Computed values

| compound | space group | case | theory | remark | result |
|---|---|---|---|---|---|
| monoclinic NiTi₂Te₄ | No. 12 | - | r2SCAN+rVV10 | - | magnetization M 0.0 μB/atom |
| cubic CaSn₃ | No. 221 | (221) face | r2SCAN+rVV10 | - | surface energy σ 0.7 J/m² |
| Cl/CN-modified Si(111) (θ_Cl = 2/3, θ_CN = 1/3) | - | - | DFT (PBEsol) | - | grafting energy E_graft -0.415 eV per site |
| triclinic BaPS₄ | No. 2 | - | r2SCAN+rVV10 | - | volume 29 A^3/atom |
| triclinic Al₃BO₆ | No. 2 | - | r2SCAN meta-GGA | - | volume 8 A^3/atom |
| C15 ZrV2 | Fd-3m | - | r2SCAN meta-GGA | the magnetic order is undecided | magnetization M 0.0 μB/atom |
| tetragonal Zn₂GeO₄ | No. 122 | - | r2SCAN meta-GGA | - | Debye sound velocity 3.06 km/s; maximum sound velocity over all directions 6.18 km/s; minimum sound velocity over all directions 1.99 km/s; longitudinal acoustic impedance of the polycrystalline aggregate 30.4 MRayl; minimum lattice thermal conductivity at 300 K (Cahill model) 1.03 W/m-K |
| rhombohedral AuMo₆S₈ | No. 148 | (32̄1̄2) face | r2SCAN meta-GGA | - | surface energy σ 0.7 J/m² |